the bcc Mo(110) / 7.1 O atoms per nm² / bcc Mo(110) junction, listed from the bottom up, close-packed rows parallel by PBEsol + Landauer transport (remark: the same calculation in r2SCAN missed its lab check on sharp joins of pure metals; an idealized interface; a lower structure may exist) -> resistance-area product 0.874 fΩ m², 1 − T̄ (T̄ = mean electron transmission probability) 51.1 %, area-normalised Landauer conductance, G/A 0.5842 ×10¹⁵ S/m²
the MnP-type NiSi(010) / 7 O atoms per nm² / MnP-type NiSi(010) junction, listed from the bottom up, close-packed rows parallel by PBEsol + Landauer transport (remark: the same calculation in r2SCAN missed its lab check on sharp joins of pure metals; an idealized interface) -> resistance-area product 2.34 fΩ m², 1 − T̄ (T̄ = mean electron transmission probability) 57.1 %, area-normalised Landauer conductance, G/A 0.2440 ×10¹⁵ S/m²
the fcc Cu(111) / 45.2 O atoms per nm² / fcc Cu(111) junction, listed from the bottom up, close-packed rows parallel, the two leads aligned by LDA + Landauer transport (remark: the same calculation in r2SCAN missed its lab check on sharp joins of pure metals; an idealized interface; its magnetic state is unsure; a lower structure may exist) -> resistance-area product 11.5 fΩ m², 1 − T̄ (T̄ = mean electron transmission probability) 92.8 %, area-normalised Landauer conductance, G/A 0.08057 ×10¹⁵ S/m²
asymmetric 45.0° grain boundary (4 -4 1)/(-1 -14 10) (Σ99) in CsCl-type RuAl by LAK + Landauer transport (remark: the same calculation in r2SCAN missed its lab check on pure metals' clean boundaries) -> resistance-area product 1.51 fΩ m², 1 − T̄ (T̄ = mean electron transmission probability) 67.3 %, area-normalised Landauer conductance, G/A 0.4448 ×10¹⁵ S/m²
asymmetric 54.0° grain boundary (-2 -11 8)/(-4 -1 2) (Σ63) in fcc Ir by PBEsol + SOC + Landauer transport (remark: the same calculation in r2SCAN missed its lab check; a lower structure may exist) -> resistance-area product 0.646 fΩ m², 1 − T̄ for electrons incident from the (-2 -11 8) grain (T̄ = mean transmission probability) 55.5 %, 1 − T̄ for electrons incident from the (-4 -1 2) grain (T̄ = mean transmission probability) 55.6 %, area-normalised Landauer conductance, G/A 0.8602 ×10¹⁵ S/m²
(114)[1-10] symmetric tilt grain boundary in θ-CuAl2 by LAK + Landauer transport (remark: the same calculation in r2SCAN missed its lab check on pure metals' clean boundaries; may include another fault beside the boundary) -> resistance-area product 1.09 fΩ m², 1 − T̄ (T̄ = mean electron transmission probability) 53.3 %, area-normalised Landauer conductance, G/A 0.4878 ×10¹⁵ S/m²
bcc Mo(110) / 44.3 O atoms per nm² / bcc W(110) junction, listed from the bottom up, strained by up to 0.3%, close-packed rows parallel by PBEsol + Landauer transport (remark: the same calculation in r2SCAN missed its lab check on sharp joins of pure metals; an idealized interface; its magnetic state is unsure; a lower structure may exist) -> resistance-area product 6.70 fΩ m², average electron reflection coefficient, incident from the bottom Mo 89.1 %, average electron reflection coefficient, incident from the top W 85.3 %, area-normalised Landauer conductance, G/A 0.1301 ×10¹⁵ S/m²
fcc Cu(111) / D513 Ni2Al3(11-20) junction, listed from the bottom up, matched at 12:2 surface cells, strained by up to 2.8%, close-packed rows parallel by r²SCAN + Landauer transport (remark: this method missed its lab check on sharp joins of pure metals; an idealized interface) -> resistance-area product 0.755 fΩ m², average electron reflection coefficient, incident from the bottom Cu 56.9 %, averaged electron reflection probability from the overlying Ni2Al3 side 15.8 %, area-normalised Landauer conductance, G/A 0.4810 ×10¹⁵ S/m²
the fcc Ir(111) / 4 atomic planes of fcc Rh(111) / fcc Ir(111) junction, listed from the bottom up, strained by up to 0.8%, close-packed rows parallel, the two leads aligned by LAK + Landauer transport (remark: the same calculation in r2SCAN missed its lab check on sharp joins of pure metals; an idealized interface) -> resistance-area product 0.0661 fΩ m², 1 − T̄ (T̄ = mean electron transmission probability) 11.0 %, area-normalised Landauer conductance, G/A 1.666 ×10¹⁵ S/m²
Cu(fcc)/Ta(bcc, 7 ML)/Cu(fcc) stack in the (111)/(110)/(111) orientation, listed from the bottom up, matched at 14:10:14 surface cells, strained by up to 2.1%, each crystal's close-packed rows turned from the last one's by 9° then 9°, the two leads aligned by PBEsol + Landauer transport (remark: the same calculation in r2SCAN missed its lab check on sharp joins of pure metals; an idealized interface) -> resistance-area product 1.27 fΩ m², 1 − T̄ (T̄ = mean electron transmission probability) 58.5 %, area-normalised Landauer conductance, G/A 0.4626 ×10¹⁵ S/m²
bcc W(001) / 4 atomic planes of rock-salt TiN(001) / bcc W(001) junction, listed from the bottom up, strained by up to 2.9%, close-packed rows parallel by LAK + Landauer transport (remark: the same calculation in r2SCAN missed its lab check on sharp joins of pure metals; an idealized interface) -> resistance-area product 7.72 fΩ m², 1 − T̄ (T̄ = mean electron transmission probability) 86.2 %, area-normalised Landauer conductance, G/A 0.1117 ×10¹⁵ S/m²
asymmetric (-6 6 5)/(1 -1 -3) boundary in a 34.3° [110] tilt bicrystal of CsCl-type NiAl by r²SCAN + Landauer transport (remark: this method missed its lab check on pure metals' clean boundaries; a lower structure may exist) -> resistance-area product 0.876 fΩ m², 1 − T̄ for electrons incident from the (-6 6 5) grain (T̄ = mean transmission probability) 49.1 %, 1 − T̄ for electrons incident from the (1 -1 -3) grain (T̄ = mean transmission probability) 46.5 %, area-normalised Landauer conductance, G/A 0.5456 ×10¹⁵ S/m²
rocksalt-ZrN(001)/fcc-Ir(111) interface, listed from the bottom up, matched at 3:5 surface cells, strained by up to 1.3%, each crystal's close-packed rows turned from the last one's by 14° by PBEsol + SOC + Landauer transport (remark: the same calculation in r2SCAN missed its lab check on sharp joins of pure metals; an idealized interface) -> resistance-area product 8.24 fΩ m², average electron backscattering probability at the interface for incidence from the lower ZrN 89.2 %, average electron reflection coefficient, incident from the top Ir 94.0 %, area-normalised Landauer conductance, G/A 0.1111 ×10¹⁵ S/m²
hcp Ru twin boundary with twin plane (21-32) by r²SCAN + Landauer transport (remark: this method missed its lab check) -> resistance-area product 0.749 fΩ m², 1 − T̄ (T̄ = mean electron transmission probability) 54.5 %, area-normalised Landauer conductance, G/A 0.7274 ×10¹⁵ S/m²
the Σ37 (750)[001] symmetric tilt grain boundary in bcc Nb by PBEsol + Landauer transport (remark: the same calculation in r2SCAN missed its lab check) -> resistance-area product 0.474 fΩ m², 1 − T̄ (T̄ = mean electron transmission probability) 47.4 %, area-normalised Landauer conductance, G/A 1.000 ×10¹⁵ S/m²
Σ35 (513)[11-2] symmetric tilt grain boundary in fcc Al by LAK + Landauer transport (remark: the same calculation in r2SCAN missed its lab check) -> resistance-area product 0.353 fΩ m², 1 − T̄ (T̄ = mean electron transmission probability) 32.6 %, area-normalised Landauer conductance, G/A 0.9252 ×10¹⁵ S/m²